Computed values

DFT-r2SCAN predicts that Cd5S2Se3 (C2/m) (+4.5% shear strain between [100] and [010]) has an energy relative to the unstrained structure of 5.179 meV/atom and a shearing stress of 1.677 GPa.

SevenNet-l3i5 (machine-learned potential) gives PdNiSi<sub>2</sub> (Pmn2<sub>1</sub>, No. 31) (+1% biaxial strain in the (100) plane) an energy relative to the unstrained structure of 0.733 meV/atom and an average of the two in-plane principal stresses (tension taken as positive) of 0.863 GPa.

MACE-MPA-0 (machine-learned potential) gives WMo<sub>6</sub>C<sub>7</sub> (P-6m2, No. 187) (+1.6% biaxial strain in the (11-20) plane, other dimensions held) an energy relative to the unstrained structure of 15.08 meV/atom and an average of the two in-plane principal stresses (tension taken as positive) of 14.30 GPa.

PET-MAD-S 1.6 (machine-learned potential) predicts that MoGeSi (Cmmm, No. 65) (+2.4% uniaxial strain along [001], other dimensions held) has an energy relative to the unstrained structure of 9.965 meV/atom and a longitudinal stress in uniaxial tension (+) or compression (−) of 9.439 GPa.

DFT-PBE predicts that Cu4OS (P-43m) (-2% uniaxial strain along [111]) has an energy relative to the unstrained structure of 0.415 meV/atom.

EAM (force field) gives FeCo3 (Cmmm) (+1.5% uniaxial strain along [001]) an energy relative to the unstrained structure of 0.751 meV/atom and a longitudinal stress in uniaxial tension (+) or compression (−) of 1.466 GPa.

CHGNet 0.3.0 (machine-learned potential) predicts that a sheet of BiSbSTe2 (-1% biaxial strain in its plane) has an energy relative to the unstrained structure of 0.466 meV/atom and an average in-plane stress σ<sub>2D</sub> (+ tensile, − compressive) of -0.243 N/m.

PBE+D3(BJ) gives 3R-WS<sub>2</sub> (+1% biaxial strain in the (10-10) plane) an energy relative to the unstrained structure of 1.674 meV/atom and an average of the two in-plane principal stresses (tension taken as positive) of 1.503 GPa.

MACE-MPA-0+D3(BJ) (machine-learned potential) predicts that W<sub>4</sub>SSe<sub>7</sub> (Pm, No. 6) (+1.2% shear strain between [010] and [001]) has an energy relative to the unstrained structure of 0.171 meV/atom and a shearing stress of 0.222 GPa.

PET-OMat-S (machine-learned potential) predicts that Co<sub>4</sub>HfZrSi<sub>4</sub> (C2/m, No. 12) (+1.5% uniaxial strain along [001]) has an energy relative to the unstrained structure of 1.938 meV/atom and a longitudinal stress in uniaxial tension (+) or compression (−) of 3.140 GPa.

DFT-PBE gives Co2GeSi (P21) (-1% uniaxial strain along [010]) an energy relative to the unstrained structure of 0.853 meV/atom and a longitudinal stress in uniaxial tension (+) or compression (−) of -2.319 GPa.

PET-MAD-S 1.6+D3(BJ) (machine-learned potential) predicts that alpha-cristobalite SiO<sub>2</sub> (P4<sub>1</sub>2<sub>1</sub>2, No. 92) (-1.2% biaxial strain in the (001) plane) has an energy relative to the unstrained structure of 0.753 meV/atom and an average of the two in-plane principal stresses (tension taken as positive) of -0.752 GPa.

RPBE gives CsCl-type RuSi (-4.5% uniaxial strain along [001]) an energy relative to the unstrained structure of 37.77 meV/atom and a longitudinal stress in uniaxial tension (+) or compression (−) of -21.85 GPa.

SevenNet-0 (machine-learned potential) predicts that B20 RuGe (P213) (-2% biaxial strain in the (111) plane) has an energy relative to the unstrained structure of 5.757 meV/atom and an average of the two in-plane principal stresses (tension taken as positive) of -3.346 GPa.

DFT-PBEsol gives ZrTiO4 (I-4m2) (-0.5% uniaxial strain along [110]) an energy relative to the unstrained structure of 0.144 meV/atom and a longitudinal stress in uniaxial tension (+) or compression (−) of -0.662 GPa.

CHGNet 0.3.0 (machine-learned potential) predicts that a sheet of ScBiSb2Te6 (+0.5% biaxial strain in its plane) has an energy relative to the unstrained structure of 0.109 meV/atom and an average in-plane stress σ<sub>2D</sub> (+ tensile, − compressive) of 0.111 N/m.

DFT-PBEsol predicts that HgGeO3 (R32) ((0001)-plane biaxial strain: -3%) has an energy relative to the unstrained structure of 25.97 meV/atom and an average of the two in-plane principal stresses (tension taken as positive) of -11.74 GPa.

MACE-MPA-0 (machine-learned potential) predicts that Mn<sub>2</sub>HgSn (Pmmm, No. 47) (+1.5% biaxial strain in the (100) plane) has an energy relative to the unstrained structure of 1.740 meV/atom and an average of the two in-plane principal stresses (tension taken as positive) of 1.034 GPa.

MACE-MPA-0 (machine-learned potential) predicts that cubic perovskite BaMoO3 (Pm-3m) (+1% biaxial strain in the (110) plane) has an energy relative to the unstrained structure of 1.875 meV/atom and an average of the two in-plane principal stresses (tension taken as positive) of 2.091 GPa.

GFN1-xTB (tight binding) predicts that InGa<sub>2</sub>N<sub>3</sub> (Cmc2<sub>1</sub>, No. 36) (-1.5% uniaxial strain along [100]) has an energy relative to the unstrained structure of 1.237 meV/atom and a longitudinal stress in uniaxial tension (+) or compression (−) of -1.871 GPa.

PET-OMat-S (machine-learned potential) gives MgZnO<sub>2</sub> (P3m1, No. 156) (-1.2% biaxial strain in the (0001) plane) an energy relative to the unstrained structure of 2.812 meV/atom and an average of the two in-plane principal stresses (tension taken as positive) of -3.024 GPa.

MACE-MPA-0 (machine-learned potential) gives InGaSb<sub>2</sub> (P3m1, No. 156) (-2.4% biaxial strain in the (10-10) plane) an energy relative to the unstrained structure of 9.834 meV/atom and an average of the two in-plane principal stresses (tension taken as positive) of -2.022 GPa.

PET-MAD-S 1.6 (machine-learned potential) predicts that CaPbTe<sub>2</sub> (P4/mmm, No. 123) (+2.4% biaxial strain in the (001) plane) has an energy relative to the unstrained structure of 12.19 meV/atom and an average of the two in-plane principal stresses (tension taken as positive) of 2.260 GPa.

Stillinger-Weber (force field) gives Cd4Te3Se (P-43m) (-1.5% biaxial strain in the (111) plane) an energy relative to the unstrained structure of 4.077 meV/atom and an average of the two in-plane principal stresses (tension taken as positive) of -1.369 GPa.

SevenNet-0 (machine-learned potential) predicts that Zn<sub>2</sub>SnGeO<sub>6</sub> (R3, No. 146) (+2% uniaxial strain along [0001]) has an energy relative to the unstrained structure of 2.149 meV/atom and a longitudinal stress in uniaxial tension (+) or compression (−) of 3.087 GPa.

rVV10 predicts that cubic InP (F-43m, No. 216) (-2.25% uniaxial strain along [110]) has an energy relative to the unstrained structure of 3.602 meV/atom and a longitudinal stress in uniaxial tension (+) or compression (−) of -1.924 GPa.

PET-MAD-S 1.6 (machine-learned potential) gives marshite (CuI) (+1% biaxial strain in the (111) plane) an energy relative to the unstrained structure of 1.382 meV/atom and an average of the two in-plane principal stresses (tension taken as positive) of 0.815 GPa.

SevenNet-l3i5 (machine-learned potential) predicts that KNaCo4Se4 (C2/m) (-1.5% biaxial strain in the (001) plane) has an energy relative to the unstrained structure of 1.931 meV/atom and an average of the two in-plane principal stresses (tension taken as positive) of -1.084 GPa.

MACE-MPA-0 (machine-learned potential) predicts that Ni2AsSb (P-6m2) (+3% uniaxial strain along [11-20], other dimensions held) has an energy relative to the unstrained structure of 7.940 meV/atom and a longitudinal stress in uniaxial tension (+) or compression (−) of 5.110 GPa.

PET-OMAD-S (machine-learned potential) predicts that Cs<sub>2</sub>Cd<sub>2</sub>Cl<sub>3</sub>Br<sub>3</sub> (P-6m2, No. 187) (+3% biaxial strain in the (10-10) plane) has an energy relative to the unstrained structure of 4.997 meV/atom and an average of the two in-plane principal stresses (tension taken as positive) of 0.780 GPa.

MACE-MPA-0 (machine-learned potential) gives TaWC (C2/m, No. 12) (-1.2% biaxial strain in the (001) plane) an energy relative to the unstrained structure of 6.914 meV/atom and an average of the two in-plane principal stresses (tension taken as positive) of -7.135 GPa.

PET-OMAD-S (machine-learned potential) gives InGaN<sub>2</sub> (P3m1, No. 156) (-0.75% biaxial strain in the (0001) plane) an energy relative to the unstrained structure of 1.432 meV/atom and an average of the two in-plane principal stresses (tension taken as positive) of -2.298 GPa.